| crystal | space group | system | functional | computed direct band gap [eV] |
|---|---|---|---|---|
| tetragonal AlB$_3$N$_4$ | P$\bar{4}$m2, #115 | at p = 6 GPa | hybrid DFT (HSE06) | 4.919 |